crystal & case & method & remark & result \\
\hline
the aqueous equilibrium [Ni(C2H3O2)(H2O)5]⁺ ⇌ [Ni(C2H3O2)(OH)(H2O)4] + H⁺ & ligand, in any protonation state: acetate & r²SCAN-D4/SMD//B3LYP-D4 with 12 explicit outer waters & the same calculation in ωB97M-V/SMD missed its lab check; the method's mean absolute error on like measurements is 2.6 log units & dissociation constant (pKa, 25 °C) 5.6 \\
reaction [Ru(C₂H₄NO₂)(H₂O)₄]²⁺ ⇌ [Ru(C₂H₄NO₂)(OH)(H₂O)₃]⁺ + H⁺ in aqueous solution & ligand, in any protonation state: glycinate & PBE0-D3(BJ)/SMD//B3LYP-D4 with no outer waters and a literature proton hydration energy & the same calculation in ωB97M-V/SMD missed its lab check; the method's mean absolute error on like measurements is 4.1 log units & dissociation constant (pKa, 25 °C) -1.0 \\
reaction [Sn(NH₃)₂(H₂O)₂]²⁺ ⇌ [Sn(NH₃)₂(OH)(H₂O)]⁺ + H⁺ in aqueous solution & - & PBE0-D3(BJ)/SMD//B3LYP-D4 with no outer waters and a literature proton hydration energy & the same calculation in ωB97M-V/SMD missed its lab check; the method's mean absolute error on like measurements is 4.1 log units & dissociation constant (pKa, 25 °C) 3.3 \\
acid dissociation [Sr(H₂PO₄)(H₂O)₇]⁺ ⇌ [Sr(HPO₄)(H₂O)₇] + H⁺ in water & ligand, in any protonation state: phosphate & PBE0-D3(BJ)/SMD//B3LYP-D4 with 12 explicit outer waters & the same calculation in ωB97M-V/SMD missed its lab check; the method's mean absolute error on like measurements is 2.2 log units & dissociation constant (pKa, 25 °C) 4.7 \\
aqueous speciation reaction [Si(C₂H₄NO₂)₂(OH)₂] + H₂O = [Si(C₂H₄NO₂)₂(OH)₃]^- + H^+ & ligand, in any protonation state: glycinate & ωB97M-V/SMD//B3LYP-D4 with 12 explicit outer waters plus a DLPNO-CCSD(T) correction found without them & the same calculation in ωB97M-V/SMD missed its lab check; the method's mean absolute error on like measurements is 1.9 log units & dissociation constant (pKa, 25 °C) 14.8 \\
deprotonation of [Co(C₂O₄)(H₂O)₄] to [Co(C₂O₄)(OH)(H₂O)₃]⁻ and H⁺ in aqueous solution & ligand, in any protonation state: oxalate & r²SCAN-D4/SMD//B3LYP-D4 with no outer waters and a literature proton hydration energy & the same calculation in ωB97M-V/SMD missed its lab check; the method's mean absolute error on like measurements is 4.0 log units & dissociation constant (pKa, 25 °C) 11.1 \\
[Sn(C₃H₄N₂)(H₂O)₃]²⁺ = [Sn(C₃H₄N₂)(OH)(H₂O)]⁺ + H₂O + H⁺ (aqueous) & ligand, in any protonation state: imidazole & r²SCAN-D4/SMD//B3LYP-D4 with 12 explicit outer waters & the same calculation in ωB97M-V/SMD missed its lab check; the method's mean absolute error on like measurements is 2.6 log units & dissociation constant (pKa, 25 °C) -2.5 \\
[TaF₂(OH)₄]⁻ = [TaOF₂(OH)₃]²⁻ + H⁺ (aqueous) & - & PBE0-D3(BJ)/SMD//B3LYP-D4 with 12 explicit outer waters & the same calculation in ωB97M-V/SMD missed its lab check; the method's mean absolute error on like measurements is 2.2 log units & dissociation constant (pKa, 25 °C) 5.6 \\
reaction [AuCl(H₂O)₃]²⁺ ⇌ [AuCl(OH)(H₂O)₂]⁺ + H⁺ in aqueous solution & - & ωB97M-V/SMD//B3LYP-D4 with no outer waters and a literature proton hydration energy & this method missed its lab check; the method's mean absolute error on like measurements is 4.1 log units & dissociation constant (pKa, 25 °C) -16.1; ΔG°_rxn(25 °C) -91.9 kJ mol⁻¹ \\
solution equilibrium HNO₃ ⇄ NO₃⁻ + H⁺ (solvent: water) & ligand, in any protonation state: nitrate & PBE0-D3(BJ)/SMD//B3LYP-D4 with no outer waters and a literature proton hydration energy & the same calculation in ωB97M-V/SMD missed its lab check; the method's mean absolute error on like measurements is 3.8 log units & dissociation constant (pKa, 25 °C) -3.4 \\
acid–base equilibrium C₃H₆NO₃⁻ ⇌ H⁺ + C₃H₅NO₃²⁻ in aqueous medium & ligand, in any protonation state: L-serinate & r²SCAN-D4/SMD//B3LYP-D4 with 12 explicit outer waters & the method's mean absolute error on like measurements is 2.0 log units & dissociation constant (pKa, 25 °C) 12.6 \\
deprotonation of [CoF₂(H₂O)₄] to [CoF₂(OH)(H₂O)₃]⁻ and H⁺ in aqueous solution & - & r²SCAN-D4/SMD//B3LYP-D4 with 12 explicit outer waters & the same calculation in ωB97M-V/SMD missed its lab check; the method's mean absolute error on like measurements is 2.6 log units & dissociation constant (pKa, 25 °C) 8.0 \\
reaction [Pd(NH₃)(H₂O)₃]²⁺ ⇌ [Pd(NH₃)(OH)(H₂O)₂]⁺ + H⁺ in aqueous solution & - & PBE0-D3(BJ)/SMD//B3LYP-D4 with 12 explicit outer waters & the same calculation in ωB97M-V/SMD missed its lab check; the method's mean absolute error on like measurements is 2.2 log units & dissociation constant (pKa, 25 °C) 1.7 \\
aqueous equilibrium [CeF5]²⁻ + H2O ⇌ [CeF5(OH)]³⁻ + H⁺ & - & ωB97M-V/SMD//B3LYP-D4 with no outer waters and a literature proton hydration energy & this method missed its lab check; the method's mean absolute error on like measurements is 4.1 log units & dissociation constant (pKa, 25 °C) 18.1; ΔG°_rxn(25 °C) 103.4 kJ mol⁻¹ \\
solution equilibrium CH₄S ⇄ CH₃S⁻ + H⁺ (solvent: water) & ligand, in any protonation state: methanethiolate & PBE0-D3(BJ)/SMD//B3LYP-D4 with no outer waters and a literature proton hydration energy & the same calculation in ωB97M-V/SMD missed its lab check; the method's mean absolute error on like measurements is 3.8 log units & dissociation constant (pKa, 25 °C) 21.8 \\
reaction C₄H₈NO₄⁺(aq) ⇌ C₄H₇NO₄(aq) + H⁺(aq) & ligand, in any protonation state: iminodiacetate & PBE0-D3(BJ)/SMD//B3LYP-D4 with no outer waters and a literature proton hydration energy & the same calculation in ωB97M-V/SMD missed its lab check; the method's mean absolute error on like measurements is 3.8 log units & dissociation constant (pKa, 25 °C) 1.8 \\
[PdCl₃(H₂O)]⁻ = [PdCl₃(OH)]²⁻ + H⁺ (aqueous) & - & ωB97M-V/SMD//B3LYP-D4 with no outer waters and a literature proton hydration energy & this method missed its lab check; the method's mean absolute error on like measurements is 4.1 log units & dissociation constant (pKa, 25 °C) 9.8; ΔG°_rxn(25 °C) 56.1 kJ mol⁻¹ \\
aqueous hydrolysis step [Ge(HPO₄)(OH)₃]⁻ + H₂O → [Ge(HPO₄)(OH)₄]²⁻ + H⁺ & ligand, in any protonation state: phosphate & LC-ωPBE-D3(BJ)/SMD//B3LYP-D4 with no outer waters and a literature proton hydration energy & the same calculation in ωB97M-V/SMD missed its lab check; the method's mean absolute error on like measurements is 4.1 log units & dissociation constant (pKa, 25 °C) 10.3 \\
the aqueous equilibrium [Au(OH)3(H2O)] ⇌ [Au(OH)4]⁻ + H⁺ & - & r²SCAN-D4/SMD//B3LYP-D4 with 12 explicit outer waters & the same calculation in ωB97M-V/SMD missed its lab check; the method's mean absolute error on like measurements is 2.6 log units & dissociation constant (pKa, 25 °C) 2.6 \\
deprotonation of [Cu(C₆H₄O₂)(H₂O)₂] to [Cu(C₆H₄O₂)(OH)(H₂O)]⁻ and H⁺ in aqueous solution & ligand, in any protonation state: catecholate & r²SCAN-D4/SMD//B3LYP-D4 with no outer waters and a literature proton hydration energy & the same calculation in ωB97M-V/SMD missed its lab check; the method's mean absolute error on like measurements is 4.0 log units; a ligand is largely a radical, so the oxidation state is only formal & dissociation constant (pKa, 25 °C) 5.2 \\
[BF(OH)₃]⁻ = [BOF(OH)₂]²⁻ + H⁺ (aqueous) & - & ωB97M-V/SMD//B3LYP-D4 with no outer waters and a literature proton hydration energy & this method missed its lab check; the method's mean absolute error on like measurements is 4.1 log units & dissociation constant (pKa, 25 °C) 28.8; ΔG°_rxn(25 °C) 164.4 kJ mol⁻¹ \\
the aqueous equilibrium [In(C2HO4)(H2O)6]²⁺ ⇌ [In(C2O4)(H2O)4]⁺ + 2 H2O + H⁺ & ligand, in any protonation state: oxalate & r²SCAN-D4/SMD//B3LYP-D4 with 12 explicit outer waters & the same calculation in ωB97M-V/SMD missed its lab check; the method's mean absolute error on like measurements is 2.6 log units & dissociation constant (pKa, 25 °C) -7.8 \\
acid dissociation [RuO₂(OH)(H₂O)₂]⁺ ⇌ [RuO(OH)₄] + H⁺ in water & - & ωB97M-V/SMD//B3LYP-D4 with 12 explicit outer waters plus a DLPNO-CCSD(T) correction found without them & the same calculation in ωB97M-V/SMD missed its lab check; the method's mean absolute error on like measurements is 1.9 log units; a closed shell was kept, though an open one is lower; a structure keeps a stray imaginary mode & dissociation constant (pKa, 25 °C) 7.7 \\
the aqueous equilibrium [Ge(OH)(H2O)2]⁺ ⇌ [Ge(OH)2(H2O)] + H⁺ & - & ωB97M-V/SMD//B3LYP-D4 with 12 explicit outer waters & this method missed its lab check; the method's mean absolute error on like measurements is 1.6 log units & dissociation constant (pKa, 25 °C) 2.0; ΔG°_rxn(25 °C) 11.2 kJ mol⁻¹ \\
the aqueous equilibrium [Ir(H2O)6]³⁺ ⇌ [Ir(OH)(H2O)5]²⁺ + H⁺ & - & LC-ωPBE-D3(BJ)/SMD//B3LYP-D4 with no outer waters and a literature proton hydration energy & the same calculation in ωB97M-V/SMD missed its lab check; the method's mean absolute error on like measurements is 4.1 log units & dissociation constant (pKa, 25 °C) -0.6 \\
reaction [Cu(C₃H₄N₂)(H₂O)₃]⁺ ⇌ [Cu(C₃H₄N₂)(OH)] + 2 H₂O + H⁺ in aqueous solution & ligand, in any protonation state: pyrazole & LC-ωPBE-D3(BJ)/SMD//B3LYP-D4 with no outer waters and a literature proton hydration energy & the same calculation in ωB97M-V/SMD missed its lab check; the method's mean absolute error on like measurements is 4.1 log units & dissociation constant (pKa, 25 °C) 5.8 \\
aqueous speciation reaction [Sb(C₃H₂O₄)(OH)(H₂O)] + H₂O = [Sb(C₃H₂O₄)(OH)₂(H₂O)]^- + H^+ & ligand, in any protonation state: malonate & LC-ωPBE-D3(BJ)/SMD//B3LYP-D4 with no outer waters and a literature proton hydration energy & the same calculation in ωB97M-V/SMD missed its lab check; the method's mean absolute error on like measurements is 4.1 log units & dissociation constant (pKa, 25 °C) 8.2 \\
the aqueous equilibrium [WO2(OH)(H2O)3]⁺ ⇌ [WO2(OH)2(H2O)2] + H⁺ & - & ωB97M-V/SMD//B3LYP-D4 with no outer waters and a literature proton hydration energy & this method missed its lab check; the method's mean absolute error on like measurements is 4.1 log units & dissociation constant (pKa, 25 °C) -7.0; ΔG°_rxn(25 °C) -39.9 kJ mol⁻¹ \\
the aqueous equilibrium [Bi(C3H4N2)(H2O)7]³⁺ ⇌ [Bi(C3H4N2)(OH)(H2O)4]²⁺ + 2 H2O + H⁺ & ligand, in any protonation state: pyrazole & PBE0-D3(BJ)/SMD//B3LYP-D4 with 12 explicit outer waters & the same calculation in ωB97M-V/SMD missed its lab check; the method's mean absolute error on like measurements is 2.2 log units & dissociation constant (pKa, 25 °C) 1.6 \\
the aqueous equilibrium [Sb(C2H4NO2)(OH)2(H2O)] ⇌ [Sb(C2H4NO2)(OH)3]⁻ + H⁺ & ligand, in any protonation state: glycinate & LC-ωPBE-D3(BJ)/SMD//B3LYP-D4 with no outer waters and a literature proton hydration energy & the same calculation in ωB97M-V/SMD missed its lab check; the method's mean absolute error on like measurements is 4.1 log units & dissociation constant (pKa, 25 °C) 10.7 \\
the aqueous equilibrium C3H7NO3 ⇌ C3H6NO3⁻ + H⁺ & ligand, in any protonation state: L-serinate & LC-ωPBE-D3(BJ)/SMD//B3LYP-D4 with no outer waters and a literature proton hydration energy & the same calculation in ωB97M-V/SMD missed its lab check; the method's mean absolute error on like measurements is 3.8 log units & dissociation constant (pKa, 25 °C) 12.3 \\
protolytic equilibrium [Si(C₆H₅O₂)₂(OH)₂] ⇌ H⁺ + [Si(C₆H₄O₂)₂(OH)]⁻ + H₂O in aqueous medium & ligand, in any protonation state: catecholate & PBE0-D3(BJ)/SMD//B3LYP-D4 with no outer waters and a literature proton hydration energy & the same calculation in ωB97M-V/SMD missed its lab check; the method's mean absolute error on like measurements is 4.1 log units & dissociation constant (pKa, 25 °C) -2.2 \\